Computed values

crystal; symmetry; theory; lowest optical-branch frequency at the BZ center (negative for an imaginary mode) [cm^-1]
TiCoCuSn; F-43m, No. 216; PET-OMat-S (machine-learned potential); 121.9